single Ag adatom on Ag(111) under 3% biaxial compressive strain by transition-state theory on RPBE with r²SCAN+rVV10's prefactor (remark: not checked against measurements; only a scale, as the barrier is under 3 kT) -> single-path hopping rate in the most favourable direction at 25 °C 2.7e+11 s⁻¹, single-path hopping rate in the most favourable direction at 100 °C 3.7e+11 s⁻¹, single-path hopping rate in the most favourable direction at 250 °C 5.3e+11 s⁻¹, single-path hopping rate in the most favourable direction at 400 °C 6.4e+11 s⁻¹
gas-phase dissociative electron attachment e⁻ + In(Me-amd) → In + Me-amd⁻, Me-amd: N,N'-dimethylacetamidinato by CCSD(T)//ωB97X-D3(BJ) (remark: not checked against measurements) -> thermochemical threshold E_th(0 K) 1.55 eV
flake-C10 adsorbed on Rh(211), flake-C10: two fused rings of six bare carbon atoms by rev-vdW-DF2 -> q_Bader(ads) -1.30 e, ΔΦ upon adsorption (1 adsorbate per 1.78 nm²) 0.10 eV, highest harmonic vibrational frequency of the adsorbate 1330 cm^-1
(0001) surface of β-Si3N4 covered with NH2 (6.0 nm⁻²) and NH (6.0 nm⁻²), reaction N-SiH3* + NH2 → N-SiH2* + NH3 (hydrogen abstraction by a radical; following N-H* + SiH3(NiPr2) → N-SiH3* + HNiPr2; the grafted Si is bonded to one NH of the surface), in-plane supercell area of 1.50 nm² by rev-vdW-DF2//r²SCAN+rVV10 (remark: not checked against measurements) -> energy of the separated products relative to the separated reactants -1.03 eV, E(adsorbed products before desorption) − E(separated reactants) -1.22 eV, desorption energy of the gaseous byproduct 0.19 eV
transition state of the gas-phase protolysis Rh(C2H4)2Cp + HCl → Rh(C2H4)2Cl + CpH, on the singlet potential energy surface by ωB97X-D3(BJ) -> imaginary frequency magnitude 466 cm^-1, total Hirshfeld charge of the reactant 1 fragment 0.49 e
TiO2 in the rutile structure with Al on 2 of the Ti sites and 1 O site left vacant in 8 formula units, most stable configuration found, (101)-oriented film coherently strained on RuO2, P1 symmetry, axes of the ideal rutile cell, monodomain, 0 K, fixed strain by r²SCAN+rVV10 with PBEsol's Born charges and ε∞ (remark: this method missed its lab check; undoped rutile TiO2 comes out much too soft) -> ΔD/(ε_0 ΔE) normal to the film between E = ±1 MV/cm 58.7, field-induced polarization perpendicular to the film at 1 MV/cm, for the stiffer field polarity 5.00 μC/cm2, energy density ∫E dP on charging to 1 MV/cm in the stiffer of the two out-of-plane directions 2.45 J/cm³
amorphous In-Ga mixed oxide with a molar In-to-Ga ratio of 3:1, In atom (neighbours O at 2.02, 2.05, 2.12 and 2.18 Å; nearest metal Ga at 3.11 Å; 2.12 Å from the defect) at an O vacancy (charge +1; the missing O was bonded to 3 In and 1 Ga; nearest metals In at 2.1 Å, In at 2.1 Å, Ga at 2.4 Å, In at 2.6 Å and In at 3.6 Å) by HSE06 on r²SCAN geometries (remark: a learned potential made the glass; it may ionize in a larger cell; this form is never the stable one in HSE06) -> atomic s spin population ρ_s in the PAW sphere 0.030 electrons, p-orbital spin population in the atom's PAW sphere 0.025 electrons, atomic d spin population ρ_d within the PAW radius 0.010 electrons
gaseous Zr(OMe)⁺, triplet, cation of: methoxozirconium by ωB97X-D3(BJ) -> net atomic charge of zirconium in the Hirshfeld scheme 1.00 e, Hirshfeld (stockholder) charge of coordinated methoxide 0.00 e, Hirshfeld spin population ρ_spin(Zr) 1.99, Hirshfeld ρ_spin(OCH₃) 0.01
wurtzite AlN containing 4.17 at.% boron relative to total cations, (0001) layer, +1% biaxial strain, one quasi-random Al46B2N48 structure, lowest polarization-inversion path found with no constraint on the path, 48 formula units by HSE06 on r²SCAN+rVV10 geometries -> computed E_gap (at the transition state) 5.08 eV
a shorted capacitor of wurtzite Al0.67Sc0.33N (0001) between SrO-ended SrMoO3(001) electrodes, 8 cation planes thick, ordered alloy with zigzag chains of the rarer cation, cubic perovskite SrMoO3 strained to fit the film, abrupt single-domain model by RPBE on r²SCAN+rVV10 geometries (remark: the same calculation in HSE06 missed its lab check; an electrode reconstructed; sensitive to spin; carriers spilled into the film in r2SCAN+rVV10, so barriers and fields reflect a pinned band edge, not the interface) -> electron Schottky barrier height with polarization pointing away from the interface 1.66 eV, electron SBH at the interface on the head side of the polarization vector -0.83 eV, Schottky barrier for holes Φ_Bp (P away from the contact) 0.27 eV, Φ_p (P pointing toward the interface) 2.76 eV
reaction Ta((CH3)3CN)(N(CH3)2)3* → Ta((CH3)3CN)(CH3NCH2)(N(CH3)2)2* + H* on Al-terminated Al3Ta(110) by r²SCAN+rVV10//rev-vdW-DF2 (remark: this method puts whole depositions too far uphill) -> reaction energy at infinite separation of the adsorbed species 0.10 eV
van der Waals heterostructure of monolayer SnS2 on polar monolayer Ga2S3 (α-In2Se3 structure), (1×1)/(1×1) heterostructure, polar layer lattice-matched by strain and polarized away from the SnS2 on its six-coordinate side by rev-vdW-DF2 (remark: not checked against measurements) -> valence-band offset ΔE_v (SnS2 minus polar layer) 0.150 eV, valence band maximum of SnS2 relative to the vacuum level below the polar layer -5.569 eV, energy of the SnS2 conduction band minimum minus that of the polar layer 0.105 eV, SnS2 CBM referenced to the vacuum level on the polar-layer side -4.066 eV
vacancy-compensated Zn-doped wurtzite AlN (Zn on 18.8% of cation sites, vacancies on 6.25% of N sites), fully relaxed, single Al39Zn9N45 SQS by PBEsol (remark: the same calculation in r2SCAN+rVV10 missed its lab check) -> optical dielectric constant normal to the c-axis 4.96, electronic contribution-only relative permittivity ε_∞,33, 3 ∥ c 5.34
reaction cyclo[CH2CH2CH2CHCH]* → cyclo[CH2CH2CHCHCH]* + H* on Mo/Si-terminated tetragonal MoSi2(110) by RPBE//rev-vdW-DF2 (remark: not checked against measurements) -> reaction energy at infinite separation of the adsorbed species 0.33 eV
ZB gallium(III) arsenide, Be atom occupying a Ga lattice site complexed with H at an interstitial site (Be_Ga–H_i), charge 0, C3v symmetry, atom: the defect's Be, with 1 H and 3 As as neighbours by r²SCAN -> largest wavenumber from the one-atom partial Hessian (rest of the lattice frozen) 525 cm^-1, ν̃_E (intermediate-stiffness axis, all other atoms fixed) 524 cm^-1, single-atom vibrational frequency in the softest direction with all other atoms frozen 316 cm^-1
an isolated pair of neutral Cu and La atoms, lowest electronic state found, head-on collision, by centre-of-mass energy by scalar-relativistic r²SCAN (remark: not checked against measurements; r2SCAN's free La atom has a configuration that isn't the lowest in CCSD(T)) -> closest-approach distance at 1 eV 1.850 Å, closest-approach distance at 3 eV 1.745 Å, closest-approach distance at 10 eV 1.559 Å, closest-approach distance at 30 eV 1.342 Å, closest-approach distance at 100 eV 1.086 Å
an O vacancy in amorphous In-Ga-Zn oxide (In:Ga:Zn = 5:1:6), 162-atom sample no. 2 by HSE06 + transition-state theory with r²SCAN prefactors (remark: a learned potential made the glass; not checked against measurements; corrected for the glass's own relaxation) -> activation energy of the defect's diffusivity at charge +2, 100 to 400 °C 1.54 eV, log10 of the diffusion pre-exponential factor D_0 in cm²/s, charge state +2, 100 to 400 °C 0.0
pristine (001) facet of C54-type TiSi2, surface Si atom (bonded to Ti, and to 2 O of the adsorbate; 0.7 Å above the adsorbate-free surface's top heavy atom) beside reacted RuO4 (split into O3Ru (on Si and Ti) and O (on Si and Ti)), surface coverage 0.64 nm⁻² by r²SCAN ΔSCF on r²SCAN+rVV10 geometries (remark: its lab check passed, but had no case like this; the thin slab distorts; the surface is metastable, as it has a lower form; other products may be lower) -> silicon 2p3/2 electron binding energy below the Fermi level after calibration against a single experimental peak 100.27 eV, E_B(Si 2p3/2) − E_B(substrate Si 2p3/2) 1.29 eV, initial-state term of ΔE_B(Si 2p3/2) relative to the substrate line 0.93 eV, final-state term of ΔE_B(Si 2p3/2) relative to the substrate peak 0.36 eV
the reaction HI* → H* + I* on Mo(110) precovered with 6.2 I per nm², 1.12 nm² cell by rev-vdW-DF2 -> transition-state I–H bond length for the bond being broken 1.79 Å, rigid-slab imaginary frequency at the first-order saddle point, given as a positive number 368 cm^-1, net Bader charge of the adsorbate at the transition state -0.12 e, ZPE correction to E_a,fwd -0.05 eV
isolated system of one neutral zirconium atom and one neutral tin atom, energies in the center-of-mass system, classical scattering by the repulsive branch of the lowest state identified by scalar-relativistic CCSD(T) (remark: not checked against measurements; less sure, as one determinant describes the pair poorly) -> σ_m at 100 eV 5.39 Å², σ_m at 300 eV 3.34 Å², σ_m at 1000 eV 1.86 Å², σ_m at 3000 eV 0.996 Å²
wurtzite CoO(0001) with 5.7 bridging OH per nm² (a model of native cobalt oxide), reaction [C6H5N]H* + Ru(EtCp)2 → [C6H5N]Ru(EtCp)* + EtCpH (Ru(EtCp)2 = bis(ethylcyclopentadienyl)ruthenium) at a full inhibitor layer of aniline (bound by aniline + OH* → C6H6N* + H2O; 3.6 per nm²), surface cell area 1.40 nm², p = 10 Pa by transition-state theory on r²SCAN+rVV10 (remark: not checked against measurements; from a constrained structure, not a true saddle; the final products' energy is unknown; with estimated vibrations) -> log10(net TOF / s⁻¹) at 150 °C, without competing reactions -57.8, log10(net TOF / s⁻¹) at 250 °C, without competing reactions -47.0, log10(net TOF / s⁻¹) at 350 °C, without competing reactions -39.6
Al monovacancy on the Al termination of D022-type Al3Hf(101), without reconstruction, thermodynamically most stable termination by PBEsol (remark: the same calculation in r2SCAN missed its lab check on pure metals' adatoms) -> diffusion barrier E_m along [010] 0.51 eV, diffusion activation energy Q = E_f + E_m along [010], stoichiometric crystal at 300 °C 0.76 eV, activation energy for migration across [010] 0.73 eV, activation energy Q for diffusion transverse to [010], formation plus migration, at exact stoichiometry and 300 °C 0.98 eV
adlayer of tmm on Al-terminated RuAl(100), 1.07 nm² cell, tmm: trimethylenemethane by RPBE//rev-vdW-DF2 (remark: not checked against measurements) -> average formation energy per adsorbed species at 0.9 per square nanometre, relative to CH4 and H2 in the gas phase 3.70 eV, average formation energy per adsorbed species at 1.9 per square nanometre, relative to CH4 and H2 in the gas phase 3.72 eV, average formation energy per adsorbed species at 2.8 per square nanometre, relative to CH4 and H2 in the gas phase 3.81 eV, average formation energy per adsorbed species at 3.7 per square nanometre, relative to CH4 and H2 in the gas phase 4.52 eV
gas-phase protolysis Rh(Me-amd)(CO)2 + HI → RhI(CO)2 + HMe-amd, HMe-amd: N,N'-dimethylacetamidine, Me-amd: N,N'-dimethylacetamidinate by ωB97M-V//ωB97X-D3(BJ) (remark: this method missed its lab check on transition metals' reaction enthalpies) -> ΔH_rxn at 298 K 15.9 kJ mol⁻¹, molar Gibbs energy change on reaction at 100 °C and a pressure of 1 bar -0.2 kJ mol⁻¹, molar Gibbs energy change on reaction at 200 °C and a pressure of 1 bar -5.2 kJ mol⁻¹, molar Gibbs energy change on reaction at 300 °C and a pressure of 1 bar -10.2 kJ mol⁻¹, molar Gibbs energy change on reaction at 400 °C and a pressure of 1 bar -15.1 kJ mol⁻¹